Computed values

- Ni(111) with adsorbed XeF2 and no other surface species or termination layer, coverage 1.20 per nm², reacted: split into Xe (unbound) and 2 × F (on Ni), 2 Xe-F bonds opened: rev-vdW-DF2 shortest F_ads–Ni_surf bond distance 2.03 Å